Computed values

bare W(110) slab, reaction Hf(NMe2)4 → C8H23HfN4* + H* (by C-H scission; Hf(NMe2)4 = tetrakis(dimethylamido)hafnium) at a full inhibitor layer of methanesulfonic acid (bound by MeSO3H → CH3SO3* + ½ H2; 6.1 per nm²), less one molecule per cell,, A = 1.48 nm² per cell; r2SCAN+rVV10 (remark: an unconfirmed saddle; the inhibitors move aside, over an unknown barrier); Bader charge of the reacting W atom at the transition state: 0.16 e; Bader charge of the reacting C atom at the transition state: 0.58 e; Bader charge of the reacting H atom at the transition state: -0.23 e